First-principles data

| formula | symmetry | system | method | remark | result |
|---|---|---|---|---|---|
| one Si atom on isolated single-layer h-BN with a tetravacancy of one N and its three neighbours, functionalized with 6 H atoms, one on each rim atom | - | - | HSE06-D3(BJ) on r²SCAN+rVV10 geometries | barely checked against measurements | energy released on binding the free atom at its most stable site 0.94 eV; ΔE_trap at the deepest site (relative to a pristine-sheet adatom, negative if trapped) -0.16 eV |
| gaseous Co(EtCp)F | - | name: (ethylcyclopentadienyl)fluorocobalt | binary-encounter-Bethe (BEB) theory on G0W0 levels//ωB97X-D3(BJ) | not checked against measurements | k_iz (Maxwellian, T_e = 2 eV) 5.1e-16 m³/s; k_iz (Maxwellian, T_e = 3 eV) 3.9e-15 m³/s; k_iz (Maxwellian, T_e = 5 eV) 2.5e-14 m³/s; k_iz (Maxwellian, T_e = 10 eV) 1.3e-13 m³/s |
| amorphous 10:1:1 indium-gallium-zinc oxide | - | O atom (bonded to 3 In; 3.67 Å from the defect) at interstitial H (charge -1; as a hydroxyl; nearest metals In at 2.4 Å, In at 2.5 Å, In at 2.7 Å, In at 2.9 Å and Ga at 3.2 Å) | r2SCAN meta-GGA | such values missed their lab check; a learned potential made the glass; it may ionize in a larger cell; metals trap two of the electrons, and in HSE06 such forms are almost never as stable as charge +1; includes a lasting rearrangement of the glass | nuclear quadrupole coupling constant C_Q of ¹⁷O 4.01 MHz; electric field gradient asymmetry parameter 0.59 |
| β-ZrF4(100) + 1 ZrF4 unit | - | reaction Zr* + F* + CF3COOH(g) → Zr(CF3COO)* + HF(g) at the added Zr atom (originally bonded to 6 F), surface unit cell of 1.54 nm² | HSE06-D3(BJ)//r²SCAN+rVV10 | not checked against measurements | ligand-uptake reaction energy -0.41 eV |
| Ru(acac)2(CO)2* ⟶ Ru(acac)2(CO)* + CO* over Ru(10-15) at a precoverage of 10.6 B nm⁻² | - | 1.69 nm² cell, acac: acetylacetonate | harmonic transition-state theory on rev-vdW-DF2 | this method missed its lab check on clean surfaces' barriers; the surface itself rearranges; the search may have missed a lower arrangement of the layer; DFT didn't follow the whole path; may be too fast, as any rise to the separated fragments isn't counted | log10 k_f(200 °C) in s⁻¹ 5.5; log10 k_f(300 °C) in s⁻¹ 6.9; log10 k_f(400 °C) in s⁻¹ 7.9; base-10 logarithm of the reactive sticking coefficient at 300 °C 0.0 |
| reaction WH2Cp2(g) + 10 H2O(g) → W(s) + 10 CO(g) + 16 H2(g) | - | - | optB88-vdW//rev-vdW-DF2 | this method missed its lab check, putting depositions too far uphill | ΔE_elec of reaction 14.17 eV; free energy change of the reaction at 200 °C, 1 bar of each gas 1.41 eV; free energy change of the reaction at 300 °C, 1 bar of each gas -0.57 eV; free energy change of the reaction at 400 °C, 1 bar of each gas -2.58 eV |
| clean GaAs (111)A substrate with the (2×2) surface structure | - | neutral O atom on As's site, surface cell area 1.66 nm² | r²SCAN+rVV10 | includes a rearrangement of the surface | mean length of the O atom's bonds to the host (in the second atomic layer (a fourfold site)) 1.97 Å; mean length of the O atom's bonds to the host (in the second atomic layer (a threefold site)) 1.94 Å; d̄_O-host, fourth atomic layer 1.99 Å |
| H2O2-mediated Sc-N cleavage of cluster Sc(OH)F(H2O)-NHSc(OH)2(H2O) (modelling ScN) in aqueous solution, O-O bond kept | - | 3 additional explicit waters, etchant concentration 1 mol/L, via initial coordination of the entering group to the metal | ωB97M-V/SMD//B3LYP-D4 | this method missed its lab check; includes the metal's uptake of water; the metal may hold too few waters; forms with a further bridge, which can be much lower, were left out | ΔE_el(separated reactants → reactant complex) -159.5 kJ mol⁻¹; E_elec rel. to isolated reactants (TS1, Sc-O formation/H transfer) -128.2 kJ mol⁻¹; relative electronic energy of the intermediate with the bond uncleaved and a new ligand other than water at the metal center (separated reactants = 0) -170.7 kJ mol⁻¹; E_elec(TS2, Sc–N breaking and H transfer) − E_elec(separated reactants) -114.4 kJ mol⁻¹; ΔE_el(separated reactants → product complex) -215.9 kJ mol⁻¹ |
| a shorted capacitor of tetragonal (P4mm) PbTiO3 (001) between Rh(001) electrodes | - | 16 cation planes thick, ending in TiO2 below and PbO above, fcc Rh strained to fit the film, abrupt single-domain model, polarized away from the top interface | HSE06 band edges on the r²SCAN+rVV10 line-up | this method missed its lab check; carriers spilled into the film in r2SCAN+rVV10, so barriers and fields reflect a pinned band edge, not the interface | electron barrier height for polarization directed away from the interface 1.39 eV; φ_Bn at the interface where P points from the film into the electrode 0.07 eV; hole SBH at the interface on the tail side of the polarization vector 1.48 eV; hole Schottky barrier height with polarization pointing toward the interface 2.80 eV |
| monoclinic HfO2 | #14 | pair made of a Sn-for-Hf substitution and a S-for-O substitution, 0 charge state, on the oxygen site with 3 hafnium neighbors between 2.04 and 2.14 Å | r2SCAN meta-GGA | - | q_Bader(O) for one atom 2.2 Å from the defect center -1.30 e; q_Bader(O) for one atom 2.3 Å from the defect center -1.35 e; q_Bader(O) for one atom 2.4 Å from the defect center -1.30 e; q_Bader(O) for one atom 2.5 Å from the defect center -1.32 e; q_Bader(O) for one atom 2.8 Å from the defect center -1.34 e; q_Bader(Hf) for one atom 3.1 Å from the defect center 2.58 e |
| Hf | #194 | Ge substituting for Hf at the I2 intrinsic stacking fault on (0001) | RPBE on r²SCAN geometries | not checked against measurements | segregation energy at the site closest to the fault plane (negative = bound) -0.344 eV |
| cubic BAs | F-43m | Ag on B's site | r²SCAN with HSE06 band edges | less sure for a partly filled d or f shell; a charge may not be stable | (-/2-) thermodynamic transition level above the valence band edge 1.55 eV; (-/2-) thermodynamic transition level below the conduction band edge 0.28 eV |
| HfS2, P-3m1 phase, with 5.56% of S replaced by As (1.7 × 10^21 cm^-3) | - | bulk layered host, neutral dopants in periodic supercell geometry, lattice parameters held at undoped r2SCAN+rVV10 values, site sym. 3m | r²SCAN+rVV10 | not checked against measurements | mean radius R_1 of the first coordination shell of As 2.663 Å; displacement Δr of As relative to the host lattice site 0.20 Å; average first-nearest-neighbor (1NN) distance at the host site prior to substitution 2.539 Å |
| amorphous In-Ga-Zn oxide (In:Ga:Zn = 2:1:3) | - | In atom (bonded to 6 O at 2.11 to 2.53 Å), defect-free, quenched sample 6 | r2SCAN meta-GGA | such values missed their lab check, which had only other elements; a learned potential made the glass | quadrupole coupling constant C_Q of ¹¹⁵In 145 MHz; electric field gradient asymmetry parameter 0.74 |
| one Pd atom replacing one Si atom 1.5 Å under the Si-terminated (011) face of IrSi | - | b < a < c setting | rev-vdW-DF2 | this method missed its lab check on pure metals; a whole plane shifted sideways, so it may depend on the slab's size; reference state: a whole plane shifted sideways, so it may depend on the slab's size | solute segregation energy (zero at the corresponding site 4.5 Å deep, negative where this site is more stable) -0.40 eV |
| the reaction AlHCl* → AlH* + Cl* on Al/Cu-terminated θ-CuAl2(101) | - | - | optB88-vdW//rev-vdW-DF2 | the same calculation in rev-vdW-DF2 missed its lab check | intrinsic activation energy of the surface step, from the adsorbed reactant 0.40 eV |
| the reactant complex of the gas-phase ligand exchange Co(acac)2 + AlH(CH3)2 → CoH(acac) + Al(acac)(CH3)2 | - | quartet; acac: acetylacetonate | PW6B95-D3(BJ)//ωB97X-D3(BJ) | not checked against measurements | enthalpy relative to the separated reactants at 298 K -99.3 kJ mol⁻¹ |
| clean Pd(111) | - | ordered monolayer of the amine C8H19N (R-NH2 → RNH2*, R = octyl), areal density 5.09 nm⁻², 1-molecule supercell | rev-vdW-DF2 | this kind of calculation missed its lab check; r2SCAN+rVV10's magnetism here may be an artefact; such changes were mostly too negative | work function shift ΔΦ on coating -3.24 eV |
| the reaction C2H2* → CHC* + H* on Si-terminated ZrSi2(021) (axes c < a < b) | - | - | harmonic transition-state theory on optB88-vdW//rev-vdW-DF2 | the same calculation in rev-vdW-DF2 missed its lab check on barriers | log10 k_f(200 °C) in s⁻¹ 4.9; log10 k_f(300 °C) in s⁻¹ 6.4; log10 k_f(400 °C) in s⁻¹ 7.4; common logarithm of the rate constant of the back reaction in s⁻¹ per site, at 300 °C and unit coverages 6.7; base-10 logarithm of the reactive sticking coefficient at 300 °C 0.0 |
| ordered Hf0.5Zr0.5O2 | #7 | pair made of an O vacancy and an Y-for-Zr substitution, O site, 1 Hf + 2 Zr neighbours at a mean 2.11 Å, net moment 0 μB at charge +1 and 1 μB at charge 0 | DD-r²SCAN | the host also self-traps holes; such barriers missed their lab check, and real ones can be far lower | hole capture barrier E_b (classical, CCD, initial charge state q = 0) 2.41 eV; Marcus activation energy for hole capture by the defect in charge state 0 1.87 eV |
| gas-phase ion-pair formation e⁻ + SbMe2(OiPr) → SbMe2⁻ + OiPr⁺ (rearranged) + e⁻ | - | - | r²SCAN-D4//ωB97X-D3(BJ) | not checked against measurements | thermodynamic threshold energy at 0 K 7.77 eV |
| Li at the Σ5 symmetric tilt grain boundary with [001] tilt axis and (210) GB plane in bcc Mo | - | 0.89 nm² per solute atom | r2SCAN meta-GGA | not checked against measurements | surface segregation energy from a substitutional site in bulk Mo, solute at its most stable site on either fracture surface (negative if bound) -2.50 eV |
| a rearranged form of bare monoclinic ZrO2(001), after adsorbing 5.6 HBr per nm² | - | 1.07 nm² cell | r²SCAN+rVV10 | a rebuilt layer, which a real surface needn't reach | ⟨q_Bader⟩, added Br, CN_Zr = 1 -0.67 e; mean Br-Zr bond distance for added Br coordinated to 1 Zr 2.753 Å |
| single-layer ZrSe2 capped with an oppositely oriented MgBr2 monolayer in the AbC AcB arrangement | - | stacking written from the bottom layer up, anion sites capitalized, lattice mismatch fully accommodated by strain | HSE06-D3(BJ) on r²SCAN+rVV10 geometries | not checked against measurements | potential step (top vacuum minus bottom vacuum) 93.1 mV |
| wurtzite GaN | - | pair made of Li in an interstitial position and a Li-for-Ga substitution, charge +1, spin 1, about Cs symmetry, nucleus: Ga with 4 N at 1.93 to 1.94 Å, 1.94 Å from the atom with the most spin | HSE06 hybrid DFT | - | nuclear quadrupole coupling constant (NQCC) of gallium-69 14.1 MHz; asymmetry parameter η 0.04; Voronoi spin population of the atom -0.007 electrons; l = 0 projected spin population in the atom's PAW sphere -0.005 electrons; spin-up minus spin-down p occupation in the atom's PAW sphere -0.012 electrons; integrated d spin density inside the atomic PAW sphere 0.008 electrons |
| antipolar orthorhombic ZrO2 (Pbca) with 3.12 cat.% Y, 3.12 cat.% Gd and charge-compensating oxygen vacancies (1.56% of O sites) | - | fully relaxed, single Zr30YGdO63 SQS | r²SCAN+rVV10 | - | crystal volume per cation-sublattice site 34.04 Å³ |
| amorphous In2O3 | - | O atom (bonded to 4 In at 2.09 to 2.34 Å), no defects, quench #7 | r2SCAN meta-GGA | such values missed their lab check; a learned potential made the glass | nuclear quadrupole coupling constant C_Q of ¹⁷O -2.09 MHz; electric field gradient asymmetry parameter 0.85 |
| Pt monomer at a close-packed step on Nb(110) | - | - | transition-state theory on PBEsol | the same calculation in r2SCAN+rVV10 missed its lab check on barriers | edge-diffusion jump rate per path along the base of the step at 25 °C 660 s⁻¹; edge-diffusion jump rate per path along the base of the step at 100 °C 51000 s⁻¹; edge-diffusion jump rate per path along the base of the step at 250 °C 7.3e+06 s⁻¹; edge-diffusion jump rate per path along the base of the step at 400 °C 1.1e+08 s⁻¹ |
| a-GeSe2 | - | one triplet O2 molecule | rev-vdW-DF2 on r²SCAN+rVV10 geometries | not checked against measurements; a learned potential made the glass; the search can miss sites where the gas takes an electron or reacts | median over 5 cells of the minimum solution energy (relative to the free gas, negative if bound) -0.23 eV |
| a regular Si-Si bond near the interface of SiO2 on relaxed Si0.5Ge0.5(001) | - | 0.7 Å into the Si0.5Ge0.5 from interface 2, total charge 0, reaction: Si-Si + H2 → Si-H + H-Si | HSE06 hybrid DFT | one path at one site in one model; not checked against measurements | E_a,fwd 2.07 eV; activation energy of the reverse reaction 1.14 eV; total-energy change from initial to final state 0.92 eV |
| surface reaction CHCHCCH(ads) + O(ads) → CHCCHC(ads) + OH(ads) on Rh(100) | - | - | harmonic transition-state theory on RPBE//rev-vdW-DF2 | - | log10 of the forward rate constant in site⁻¹ s⁻¹ at 200 °C and unit coverages 1.2; log10 of the forward rate constant in site⁻¹ s⁻¹ at 300 °C and unit coverages 3.2; log10 of the forward rate constant in site⁻¹ s⁻¹ at 400 °C and unit coverages 4.7; common logarithm of the rate constant of the back reaction in s⁻¹ per site, at 300 °C and unit coverages 3.0 |
| amorphous ternary oxide containing gallium and zinc in a mole ratio of 2 to 1 | - | hydroxyl's O at interstitial H (charge -1; with two electrons trapped on metals) | r²SCAN ΔSCF | a learned potential made the glass; without the cell's charged background, about 0.2 eV higher per unit of positive charge; some sites may ionize in a larger cell; some sites aren't minima in HSE06; most sites include a lasting rearrangement of the glass | site-averaged O 1s CLS (34 sites, site BE minus mean O BE in the defect-free film) 0.92 eV; lowest O 1s core-level shift among 34 sites, relative to the mean O 1s binding energy of the defect-free film -0.10 eV; maximum ΔE_B(O 1s) over 34 sites, referenced to the mean for O in the defect-free film 1.86 eV; average O 1s binding energy shift of the 9 O atoms coordinated by 2 Ga, with respect to the O average in the defect-free film 1.10 eV; O 1s XPS binding energy shift from the oxygen average of the defect-free film, mean of the 7 sites coordinated to 1 Ga and 1 Zn 0.77 eV; O 1s XPS binding energy shift from the oxygen average of the defect-free film, mean of the 10 sites coordinated to 1 Ga and 2 Zn 1.13 eV |